Computed values

Task: estimate the r2SCAN+rVV10 result for CsNaY3(O2)F9 in Amm2, No. 38.
Answer: calculated density 4.10 g/cm3, ΔE vs. competing phases 101 meV/atom and crystal binding energy relative to isolated atoms 5.52 eV atom⁻¹

Q: What does DFT (r2SCAN) give for Ti5B4C3 in P-3m1, No. 164?
A: The calculated density is 4.71 g/cm3, the ΔE vs. competing phases is 10 meV/atom, the crystal binding energy relative to isolated atoms is 6.96 eV atom⁻¹ and the electronic DOS g(E_F) is 0.11 per eV per atom.

Task: estimate the r2SCAN+U result for Ba7Mn4O15 in P21/c.
Answer: calculated density 6.13 g/cm3 and ΔE vs. competing phases -15 meV/atom

Task: estimate the r2SCAN+rVV10 result for La3Mg2N4 in R-3m, No. 166.
Answer: calculated density 5.97 g/cm3, ΔE vs. competing phases 32 meV/atom, crystal binding energy relative to isolated atoms 5.24 eV atom⁻¹ and electronic DOS g(E_F) 0.12 per eV per atom

Task: estimate the hybrid DFT (HSE06) result for Li4Cu2NbVS8 in P-4m2, No. 115.
Answer: calculated density 2.32 g/cm3 and ΔE vs. competing phases 27 meV/atom

Q: What does DFT (r2SCAN) give for YCrMoO6 in P1?
A: The calculated density is 4.82 g/cm3 and the crystal binding energy relative to isolated atoms is 6.02 eV atom⁻¹.

Q: What does DFT (r2SCAN) give for weberite-type La3TaO7?
A: The calculated density is 7.14 g/cm3, the ΔE vs. competing phases is -52 meV/atom and the crystal binding energy relative to isolated atoms is 7.25 eV atom⁻¹.

Task: estimate the DFT (r2SCAN) result for RuGaAl in P4/mmm.
Answer: calculated density 7.94 g/cm3, ΔE vs. competing phases 60 meV/atom, crystal binding energy relative to isolated atoms 4.80 eV atom⁻¹ and electronic DOS g(E_F) 0.17 per eV per atom

Task: estimate the DFT (r2SCAN) result for Mg4CrS5 in Cc, No. 9.
Answer: calculated density 2.97 g/cm3, ΔE vs. competing phases 22 meV/atom and crystal binding energy relative to isolated atoms 4.00 eV atom⁻¹

Q: What does DFT (r2SCAN) give for Ti2TaS6 in P-31m, No. 162?
A: The calculated density is 4.27 g/cm3, the ΔE vs. competing phases is -4 meV/atom, the crystal binding energy relative to isolated atoms is 5.30 eV atom⁻¹ and the electronic DOS g(E_F) is 0.42 per eV per atom.

Q: What does r2SCAN+rVV10 give for SrIn2Se2S2 in F222?
A: The calculated density is 4.68 g/cm3, the ΔE vs. competing phases is 60 meV/atom and the crystal binding energy relative to isolated atoms is 3.88 eV atom⁻¹.

Task: estimate the r2SCAN+rVV10 result for AlZrTe in P4/nmm, No. 129.
Answer: calculated density 6.12 g/cm3, ΔE vs. competing phases 137 meV/atom, crystal binding energy relative to isolated atoms 4.76 eV atom⁻¹ and electronic DOS g(E_F) 0.44 per eV per atom

Task: estimate the DFT (r2SCAN) result for K3Ag2 in C2/c.
Answer: calculated density 2.91 g/cm3, ΔE vs. competing phases 67 meV/atom, crystal binding energy relative to isolated atoms 1.59 eV atom⁻¹ and electronic DOS g(E_F) 0.35 per eV per atom

Task: estimate the r2SCAN+U result for LiCoSiO4 in Imma, No. 74.
Answer: calculated density 4.36 g/cm3 and ΔE vs. competing phases 20 meV/atom

Task: estimate the DFT (r2SCAN) result for KBaTiNbO6 in Pmn2_1, No. 31.
Answer: calculated density 5.28 g/cm3 and crystal binding energy relative to isolated atoms 6.20 eV atom⁻¹

Task: estimate the r2SCAN+rVV10 result for RhAsSe in Pbca, No. 61.
Answer: calculated density 7.98 g/cm3, ΔE vs. competing phases 25 meV/atom and crystal binding energy relative to isolated atoms 4.53 eV atom⁻¹
When RhAsSe (pyrite type, Pa-3) is measured, the density is 8.16 g/cm³ (298 K, X-ray density).

Q: What does DFT (r2SCAN) give for CoBO3 in Pbca, No. 61?
A: The calculated density is 5.10 g/cm3, the ΔE vs. competing phases is 62 meV/atom and the crystal binding energy relative to isolated atoms is 5.76 eV atom⁻¹.

Q: What does r2SCAN+rVV10 give for AgGaSiTe4 in I-4?
A: The calculated density is 5.48 g/cm3, the ΔE vs. competing phases is 11 meV/atom and the crystal binding energy relative to isolated atoms is 3.21 eV atom⁻¹.

Task: estimate the r2SCAN+rVV10 result for SmBi8 in P-3m1, No. 164.
Answer: calculated density 9.86 g/cm3, ΔE vs. competing phases 184 meV/atom and electronic DOS g(E_F) 0.70 per eV per atom

Q: What does DFT (r2SCAN) give for Sn2Ta2O9 in C2/c?
A: The calculated density is 7.89 g/cm3, the ΔE vs. competing phases is 3 meV/atom and the crystal binding energy relative to isolated atoms is 6.22 eV atom⁻¹.

Q: What does optB86b-vdW give for Ti3Nb3W2O16 in C2, No. 5?
A: The calculated density is 6.44 g/cm3 and the electronic DOS g(E_F) is 0.64 per eV per atom.

Q: What does DFT-LDA give for CdO2 in Pnnm, No. 58?
A: The calculated density is 6.61 g/cm3 and the ΔE vs. competing phases is 166 meV/atom.

Task: estimate the DFT (r2SCAN) result for Li2CaAs in R3m, No. 160.
Answer: calculated density 2.53 g/cm3, ΔE vs. competing phases 137 meV/atom and crystal binding energy relative to isolated atoms 2.81 eV atom⁻¹

Q: What does r2SCAN+U give for Ra2U3O11 in Cm, No. 8?
A: The calculated density is 7.89 g/cm3 and the ΔE vs. competing phases is 35 meV/atom.

Task: estimate the DFT (r2SCAN) result for CaHfAs2 in R-3m, No. 166.
Answer: calculated density 6.75 g/cm3, ΔE vs. competing phases -135 meV/atom, crystal binding energy relative to isolated atoms 4.92 eV atom⁻¹ and electronic DOS g(E_F) 0.11 per eV per atom

Task: estimate the DFT (r2SCAN) result for half-Heusler LiCaP in F-43m, No. 216.
Answer: calculated density 1.90 g/cm3, ΔE vs. competing phases 90 meV/atom and crystal binding energy relative to isolated atoms 3.46 eV atom⁻¹

Q: What does DFT (r2SCAN) give for Mn3Al2Si4 in Cmcm, No. 63?
A: The calculated density is 4.74 g/cm3, the ΔE vs. competing phases is 27 meV/atom, the crystal binding energy relative to isolated atoms is 4.21 eV atom⁻¹ and the electronic DOS g(E_F) is 0.24 per eV per atom.

Task: estimate the r2SCAN+rVV10 result for AgBi5Te2 in P-3m1, No. 164.
Answer: calculated density 8.78 g/cm3, ΔE vs. competing phases 33 meV/atom, crystal binding energy relative to isolated atoms 2.70 eV atom⁻¹ and electronic DOS g(E_F) 0.058 per eV per atom

Task: estimate the DFT (r2SCAN) result for TaV2O6N in Pa-3.
Answer: calculated density 3.91 g/cm3, ΔE vs. competing phases 119 meV/atom and crystal binding energy relative to isolated atoms 6.35 eV atom⁻¹

Task: estimate the DFT (r2SCAN) result for pyrite-type RuS2.
Answer: calculated density 6.14 g/cm3, ΔE vs. competing phases -413 meV/atom and crystal binding energy relative to isolated atoms 4.77 eV atom⁻¹
Experimentally, it has a density of 6.211 g/cm³ (laurite, calculated from X-ray cell) and a cohesive energy of 4.88 eV per atom.

Task: estimate the DFT (r2SCAN) result for Na2ZnSiSe4 in I-42m.
Answer: calculated density 4.17 g/cm3, ΔE vs. competing phases 38 meV/atom and crystal binding energy relative to isolated atoms 3.24 eV atom⁻¹

Q: What does r2SCAN+rVV10 give for AgBi8Cu7O8Se2S6 in Pmm2, No. 25?
A: The calculated density is 8.56 g/cm3, the ΔE vs. competing phases is 12 meV/atom and the crystal binding energy relative to isolated atoms is 3.88 eV atom⁻¹.